[r2SCAN+rVV10] a 3-atom Re cluster on bare wurtzite ZnO(10-10) (remark: this method missed its lab check; reactions weren't searched for, so a lower one may exist): energy of a form that breaks surface bonds, relative to the lowest intact form = -2.87 eV
[r2SCAN ΔSCF on r2SCAN+rVV10 geometries] hydroxylated anatase TiO₂(001) slab with 4.7 terminally bound OH per nm² of surface, surface O atom (bonded to H and 2 Ti; 1.2 Å below the adsorbate-free surface's top heavy atom) beside intact adsorbed SiF4, adsorption density 0.78 nm⁻² (remark: its lab check passed, but had no case like this; the real surface's full reconstruction is left out): core-level O 1s binding energy (from the vacuum level of the adsorbate-free surface, calibrated to one measured line) = 537.06 eV, core-level O 1s binding-energy shift (relative to the substrate's own line) = 1.40 eV, initial-state part of the O 1s shift (relative to the substrate's own line) = 0.25 eV, final-state (screening) part of the O 1s shift (relative to the substrate's own line) = 1.15 eV